Calculated properties

crystal, symmetry, functional, ΔE_mix vs. I41/amd TiO2 and I41/amd SnO2 [meV atom⁻¹]
Ti3SnO8, C222, r²SCAN+D3(BJ)-ATM, 21.93